Formula & Symmetry & System & Theory & Remark & Result & measured \\
\hline
PdAg(11$\bar{2}$0) surface & P$\bar{6}$m2 & 5.6 Å film & r2SCAN & - & mean nearest-neighbor separation 2.734 Å; height difference between the highest and lowest nuclei in the film 4.216 Å; smallest interatomic separation 2.692 Å & - \\
CrMnIrSi(110) surface & F$\bar{4}$3m & 4.1 Å film & PBEsol & - & mean nearest-neighbor separation 2.487 Å; height difference between the highest and lowest nuclei in the film 2.912 Å; smallest interatomic separation 2.437 Å & - \\
LaY$_4$Al$_2$ & - & thin (11$\bar{2}$0)-oriented layer, about 8 Å thick (on the ordered crystal's own axes), with Cd for the outermost Al & PBEsol & - & mean nearest-neighbor separation 3.081 Å; geometric thickness (center to center of the outermost atoms) 5.736 Å; nearest-neighbour separation between a substitutional atom and the host film 3.041 Å & - \\
MgSc$_5$Ni$_4$(110) surface & P4/mmm & 4.5 Å film & r2SCAN & - & mean nearest-neighbor separation 2.510 Å; height difference between the highest and lowest nuclei in the film 2.344 Å; smallest interatomic separation 2.429 Å & - \\
Nb$_4$AgSnC$_2$(11$\bar{2}$0) surface & P$\bar{6}$m2 & 7.9 Å film & r2SCAN & - & mean nearest-neighbor separation 2.294 Å; height difference between the highest and lowest nuclei in the film 7.157 Å; smallest interatomic separation 2.050 Å & - \\
A15 niobium-germanium & - & - & PBEsol & - & mean nearest-neighbor separation 2.628 Å; unit-cell parameter a 5.105 Å; mean Nb–neighbor distance (14 nearest neighbors) 2.966 Å & a = 5.143 Å (A15, CVD, unirradiated, about 76 at% Nb, X-ray diffraction) \\
Fe$_4$ZnGa(100) surface & C2/m & 7.0 Å film & PBEsol & doubtful: the cells may differ in a second way, such as a distortion that only some of them made, so their differences needn't come from the stated change & mean nearest-neighbor separation 2.405 Å; height difference between the highest and lowest nuclei in the film 5.147 Å; smallest interatomic separation 2.361 Å & - \\
Pd$_2$In$_3$(11$\bar{2}$0) surface & P$\bar{3}$m1 & 9.1 Å film & r2SCAN & - & mean nearest-neighbor separation 2.733 Å; height difference between the highest and lowest nuclei in the film 7.155 Å; smallest interatomic separation 2.697 Å & - \\
Mg$_2$Ir$_3$Sb & - & thin (10$\bar{1}$0)-oriented layer, about 8 Å thick (on the ordered crystal's own axes), with In for the outermost Mg & PBEsol & - & mean nearest-neighbor separation 2.603 Å; geometric thickness (center to center of the outermost atoms) 6.876 Å; nearest-neighbour separation between a substitutional atom and the host film 2.690 Å & - \\
InAu$_2$SnBi(010) surface & C2/m & 6.7 Å film & PBEsol & - & mean nearest-neighbor separation 2.765 Å; height difference between the highest and lowest nuclei in the film 4.710 Å; smallest interatomic separation 2.700 Å & - \\
La2Pt2Au & P4/mbm & (101) surface, 12.1 Å film & r2SCAN & - & mean nearest-neighbor separation 2.860 Å; height difference between the highest and lowest nuclei in the film 11.34 Å; smallest interatomic separation 2.640 Å & - \\
Mn$_3$Co(100) surface & I4/mmm & 8.7 Å film & PBEsol & doubtful & mean nearest-neighbor separation 2.396 Å; height difference between the highest and lowest nuclei in the film 7.066 Å; smallest interatomic separation 2.369 Å & - \\